Calculated properties

We ran LDA on r2SCAN+rVV10 geometries on a free-standing (100) slab of polar orthorhombic (Pca21) ZrO<sub>2</sub> with 6 cation layers (polar axis c, 1×2 cell, bare, doped with 1 Mg for Zr and 1 O vacancy per 51 Å² cell, dopants in the second cation layer) (remark: the same calculation in r2SCAN+rVV10 missed its lab check; the doped film is only metastable with the dopants in the middle; includes a rearrangement of a face with the dopants in the middle) and found that its ΔE<sub>seg</sub> from the slab center, negative if favorable is -0.823 eV per Mg.